Calculated properties

Task: estimate the DD-PBE0 on HSE06 geometries result for C on O's site next to W on Hf's site in monoclinic HfO2 (P21/c) (charge -2, spin 1, on the O site with 4 Hf at a mean 2.20 Å, about C1 symmetry, nucleus: Hf with 7 O at 2.03 to 2.27 Å, 3.92 Å from the atom with the most spin) (remark: hardly checked against measurements for such a metal; the isotropic part lacks core polarization).
Answer: isotropic hyperfine coupling constant of ¹⁷⁷Hf 6.73 MHz and ¹⁷⁷Hf anisotropic hyperfine parameter b (A∥ = a + 2b) -0.19 MHz

Q: What does r2SCAN+rVV10 give for the Al(001)/PbTiO$_3$(001)/SrRuO$_3$(001) capacitor, listed top to bottom, with SrO-ended SrRuO$_3$ and tetragonal P4mm PbTiO$_3$, in short circuit (17 cation planes thick, ending in TiO2, cubic perovskite SrRuO3 and fcc Al strained to fit the film, abrupt single-domain model, polarized away from the top interface, reached by spontaneous reversal from the opposite polarity, planes counted from the interface that the polarization points away from) (remark: not checked against measurements; an electrode reconstructed)?
A: The out-of-plane polar cation–anion displacement δ$_z$ in cation plane 13 is 0.30 Å, the out-of-plane polar cation–anion displacement δ$_z$ in cation plane 14 is 0.39 Å, the out-of-plane polar cation–anion displacement δ$_z$ in cation plane 15 is 0.28 Å, the out-of-plane polar cation–anion displacement δ$_z$ in cation plane 16 is 0.34 Å and the out-of-plane polar cation–anion displacement δ$_z$ in cation plane 17 is 0.21 Å.

Task: estimate the rev-vdW-DF2//r2SCAN+rVV10 result for the reaction O-SbCl2* + H2S → O-SbCl(SH)* + HCl (co-reactant's ligand exchange; following O-H* + SbCl3 → O-SbCl2* + HCl; the grafted Sb is bonded to one O of the surface) on α-cristobalite SiO$_2$(101) with 4.9 single Si-OH groups per nm² (1.63 nm² simulation cell) (remark: r2SCAN+rVV10 missed its lab check on barriers; a higher saddle may lie on the way).
Answer: surface reaction barrier from the adsorbed reactant, E$_{act}$ 0.61 eV, ΔE$_{TS}$ with reactants at infinite separation as reference 0.17 eV, reverse barrier from the adsorbed products 0.18 eV and ΔE‡_overall, largest rise from any state to a subsequent one, desorption step included 0.74 eV

Q: What does HSE give for the $\mathrm{Zr_{In}}$-$\mathrm{V_{In}}$ complex in bixbyite indium oxide (#206) (charge -1, spin 1/2, on the In site with 6 O at a mean 2.18 Å and the In site with 6 O at a mean 2.19 Å, about C1 symmetry, nucleus: O with 4 In at 2.16 to 2.22 Å, 2.66 Å from the atom with the most spin) (remark: this charge is never the stable one; the sign means little, as η is near 1)?
A: The e²qQ/h for ¹⁷O is -1.35 MHz and the electric field gradient asymmetry parameter is 0.98.

Task: estimate the r²SCAN result for Cl on O's site in amorphous InGaZnO4 of low density (4.75 g/cm³) (Fermi level at the conduction band minimum, against ½Cl2 and ½O2) (remark: a learned potential made the glass; not checked against measurements).
Answer: formation energy spread (1σ) over sites at charge +1 0.52 eV

Task: estimate the rev-vdW-DF2//r2SCAN+rVV10 result for initially bare GaN(10-10), after replacing 2 N by 3 O at 2.0 places per nm² (in-plane supercell area: 0.99 nm2).
Answer: change in vacuum level on surface modification, aligned to the potential in the slab interior 0.90 eV

Q: What does rev-vdW-DF2 give for HCOOH(ads) → COOH(ads) + H(ads) on Ir(111) with 1.9 nm⁻² of preadsorbed hexafluoroacetylacetonate (1.61 nm² cell, hfac: hexafluoroacetylacetonate) (remark: this method missed its lab check on clean surfaces' barriers; any barrier to entering the layer is left out)?
A: The E$_{TS}$ − E(gas-phase reactant) is -0.06 eV.

Task: estimate the rev-vdW-DF2 result for the reaction Mo(NH3)I2* → Mo(NH2)(HI)I* on Mo/N-terminated β-Mo2N(001) (remark: this method missed its lab check; the barrier may be far too high, as the path may not begin at the reactant's lowest pose; only an estimate, as no saddle converged).
Answer: reaction barrier measured from the adsorbed reactant 2.45 eV

Task: estimate the RPBE on r2SCAN geometries result for one impact of a neutral 50 eV Ar atom on rearranged form of amorphous Al2O3 with F (incident along the normal, aimed at a point 0.1 Å from the highest atom, which is F, on a line that passes 0.07 Å from F 1.3 Å above the top and 0.98 Å from Al at the top, slab at 0 K, at the moment of the greatest force on the projectile) (remark: not checked against measurements; one trajectory, not a mean; a learned potential made the glass).
Answer: potential energy change ΔE$_{pot}$ from the resting slab and far-off projectile 19.60 eV